Computed values

We ran r2SCAN+U on SrCa$_7$Mn$_5$Ti$_3$O$_{23}$ in P1 and found that its cell volume per atom is 11.2 Å3/atom.
We ran r2SCAN + SOC on RbMnNpO6 in P312 and found that its net spin magnetization is 0.23 T.
When Mn$_3$Cr$_2$Ti(PO$_4$)$_6$ in P1 is calculated with HSE06, the calculated smallest direct gap is 1.40 eV.
We ran r2SCAN on HfS$_2$ (hafnium sulfide) in Fd-3m and found that its effective mass of electrons is 0.37 m_e.